rearranged amorphous SiO₂ with F, one impact of a neutral 25 eV Kr atom, normal incidence, aim point 0.1 Å from the highest-lying Si, line–atom distances 0.89 Å (F, 0.8 Å above top) and 0.10 Å (Si, 0.4 Å below top), 0 K slab, depth = distance below the highest host atom, negative when above by r2SCAN molecular dynamics (remark: the total energy wasn't well conserved; one trajectory, not a mean; a learned potential made the glass) -> kinetic energy of the projectile (at 57.6 fs) 1.84 eV, kinetic energy of the projectile (at 97.9 fs) 0.35 eV, kinetic energy of the projectile (at 139.5 fs) 0.39 eV, kinetic energy of the projectile (at 179.7 fs) 0.50 eV, kinetic energy of the projectile (at 263.7 fs) 0.55 eV, kinetic energy of the projectile (at 305.7 fs) 0.55 eV